{"compound": "gallium antimonide", "space_group": "F-43m", "system": "Sb-site Te in the core of the 30° Sb-core Shockley partial, Burgers vector 1/6⟨112⟩, line along ⟨110⟩, glide plane (111), core structure: glide set, with its core atoms paired along the line, one defect per 17.3 Å of line", "method": "r²SCAN", "distance from Te to its nearest atom (at the core, charge -1) [Å]": 2.64, "Löwdin charge of Te (at the core, charge -1) [e]": 0.13, "distance of its best site from the core's centre (charge -1) [Å]": 1.2, "excess Voronoi volume of its best site in the clean core (charge -1) [%]": 8.7}